crystal & space group & functional & result \\
\hline
Cu4SrBaSi2 & P-6m2 & DFT-r2SCAN & ⟨q_Bader⟩(Ba) 1.14 e; ⟨q_Bader⟩(Sr) 1.35 e; ⟨q_Bader⟩(Cu) -0.37 e; ⟨q_Bader⟩(Si) -0.50 e \\
C4H12N2O10P2V2 & P21/c & r2SCAN+U+rVV10 & elastic stiffness C44 38.5 GPa; elastic stiffness C55 18.5 GPa; elastic stiffness C66 21.9 GPa; elastic stiffness C15 -12.5 GPa; elastic stiffness C25 -1.4 GPa; elastic stiffness C35 -14.0 GPa \\
CuZr4N2 & Cmcm & DFT-r2SCAN & ⟨q_Bader⟩(Zr) 1.45 e; ⟨q_Bader⟩(Cu) -1.84 e; ⟨q_Bader⟩(N) -1.98 e \\
UMnNa2Se4 & P2/m & DFT-r2SCAN & electron DOS effective mass 3.3 m_e; conduction band effective density of states Nc at 300 K 1.5e+20 per cm³; energy separation to the next conduction band of the same spin 0.20 eV; absolute energy difference between the majority- and minority-spin conduction band edges 0.79 eV; valence-band hole effective mass 1.9 m_e; density of states effective mass of holes 4.9 m_e \\
AgMoO2(PO4) & P21/c & DFT-r2SCAN & elastic stiffness C11 231 GPa; elastic stiffness C12 27.4 GPa; elastic stiffness C13 50.2 GPa; elastic stiffness C22 99.6 GPa; elastic stiffness C23 39.0 GPa; elastic stiffness C33 126 GPa \\
Co(CH4N2S)2(SCN)2 & P-1 & r2SCAN+rVV10 shifted to the HSE06 gap & direct absorption onset at α = 1 μm⁻¹ 3.47 eV; computed absorption edge offset above Eg 0.11 eV; direct absorption onset at α = 10 μm⁻¹ 4.24 eV; coefficient of direct absorption for 589 nm light 0.00 per μm; ideal PCE at 0.5 μm absorber thickness (direct transitions only) 1.4 % \\
TiP2 & Pnma & DFT-r2SCAN & reflectance at a wavelength of 450 nm 52 %; reflectance at a wavelength of 550 nm 52 %; reflectance at a wavelength of 633 nm 49 %; reflectance at a wavelength of 650 nm 49 % \\
CuNaCs2Cl6 & Fm-3m & r2SCAN+rVV10 & electron occupation of the 5p subshell per cesium atom 6.0; occupied Cs 5p band centre relative to the VBM -5.74 eV; electron occupation of the 3d subshell per copper atom 9.1; occupied Cu 3d band centre relative to the VBM -3.29 eV; electron occupation of the 3p subshell per chlorine atom 5.6; occupied Cl 3p band centre relative to the VBM -1.29 eV \\
Y5Bi3 & Pnma & r2SCAN+rVV10 & closest Y–Bi contact distance 3.07 Å \\
In2Au2Se3S & C2 & r2SCAN+rVV10 & ∂Eg/∂p -66.3 meV/GPa; computed dE_g/d ln V 2.00 eV; computed direct-gap volume deformation potential aV 1.32 eV; bulk modulus −V(∂P/∂V) 30.1 GPa \\
LaSbF8 & P21/m & r2SCAN shifted to the HSE06 gap & direct absorption onset at α = 1 μm⁻¹ 6.81 eV; computed absorption edge offset above Eg 0.38 eV; direct absorption onset at α = 10 μm⁻¹ 8.47 eV; coefficient of direct absorption for 589 nm light 0.00 per μm; ideal PCE at 0.5 μm absorber thickness (direct transitions only) 0.0 % \\
HfZr2Zn2 & P4/mbm & DFT-r2SCAN & PDOS(EF) of hafnium 5d orbitals per eV per atom of Hf 1.77; PDOS(EF) of zirconium 4d orbitals per eV per atom of Zr 1.54; PDOS(EF) of zinc 3d orbitals per eV per atom of Zn 0.038 \\
Mg4LaBa3 & P4/mmm & DFT-r2SCAN & elastic stiffness C11 28.5 GPa; elastic stiffness C12 15.1 GPa; elastic stiffness C13 15.4 GPa; elastic stiffness C33 26.5 GPa; elastic stiffness C44 20.3 GPa; elastic stiffness C66 21.9 GPa \\
MnPO3F·2H2O & P-1 & DFT-HSE06 & size of the largest magnetic moment inside any manganese atomic sphere 4.29 Bohr magnetons \\
alpha′H-C2S & Pnma & DFT-HSE06 & computed smallest valence-to-conduction band separation at the same k-point 6.19 eV; computed band gap with SOC 6.19 eV \\
ScPdPtZn & I-4m2 & DFT-r2SCAN & formation energy from the elements -0.94 eV/atom \\